Simulation summary

Within rev-vdW-DF2, Zn(acac) adsorbed on Pt(111) (acac: acetylacetonate) is found to have a minimum bond length from adsorbed-species zinc to surface platinum of 2.58 Å, a minimum bond length from adsorbed-species carbon to surface platinum of 2.19 Å, a max. C-C bond length (adsorbate) of 1.50 Å, a Zn–O bond length in the adsorbate of 2.06 Å and a C–O bond length in the adsorbate of 1.26 Å.